Computed values

Within HSE06 ΔSCF on r2SCAN+rVV10 geometries, an F atom (bonded to Hf of the surface) of reacted SiMe3F (split into C3H9Si (on O) and F (on Hf)) on HfO2(-111) (monoclinic, clean surface) (surface coverage 0.76 nm⁻²) (remark: its lab check passed, but had no case like this; other products may be lower) is found to have a core-level F 1s binding energy (from the vacuum level of the adsorbate-free surface, calibrated to one measured line) of 689.08 eV.